We ran r2SCAN meta-GGA on a Zn atom (bonded to 4 O; 3.88 Å from the defect) at an O vacancy (charge 0; the missing O was bonded to 1 Ga and 2 Zn; nearest metals Ga at 1.5 Å, Zn at 1.5 Å, Zn at 2.2 Å, Ga at 3.2 Å and Ga at 3.6 Å) in amorphous form of InGaZnO4 (remark: such values missed their lab check; a learned potential made the glass) and found that its ⁶⁷Zn quadrupole coupling constant (C_Q) is 32.0 MHz and its asymmetry parameter η of the electric field gradient tensor is 0.28.